DFT results

With r2SCAN+U, we obtain for perovskite lutetium chromite a calculated smallest direct gap of 3.05 eV.

Calculations on Cd4Al6MoO16 (I-43m) with r2SCAN yield a calculated smallest direct gap of 3.77 eV.

With r2SCAN+rVV10, we obtain for MgMn2O8 (P-3m1) a calculated smallest direct gap of 1.88 eV.

Calculations on monoclinic LiNO2·H2O (No. 14) with r2SCAN+rVV10 yield a calculated smallest direct gap of 3.25 eV.